DFT results

formula; symmetry; case; functional; remark; near-Fermi-level density of states (DOS, window half-width ≈ 0.4 eV) [states/eV per atom]
Y2Pt3AuAl4; P-4m2; Au_i× center, 30-atom supercell; r²SCAN+rVV10; -; 0.465
fcc Ir; Fm-3m; Ge substituting for Ir, 1 in 27; PBEsol; -; 0.913
TiVGe; P4/nmm; -; LDA; -; 0.621
UCo3; C2/m; Ni_Co center (site 1 of 3), 1 of 27 replaced; rVV10; -; 1.642
W2As3; C2/m; -; r²SCAN; -; 0.342
CaAg4Al8Si; P4mm; -; SG4; -; 0.285
SrRhPF; P4/nmm; S_P center, 1 of 8 replaced; r²SCAN+SOC; -; 0.326
ScRh6As4; P-6m2; V_As× center (6-fold site), 33-atom supercell; PBEsol; doubtful: the average over energy may be far from the value at the Fermi level itself, and can even change the other way; 0.504
La2Ni2GeSi; P4mm; V_Ni× center, 24-atom supercell; LDA; -; 0.877
Sc5SiTe4; I4/m; Al_Si center, 1 of 4 replaced; PBEsol; -; 0.536
Y8Te; P-62m; -; LDA; -; 1.324
Ba2Ir3O8; C2/m; neutral Ba vacancy, 26-atom cell; EV93; doubtful: the average over energy may be far from the value at the Fermi level itself, and can even change the other way; 0.487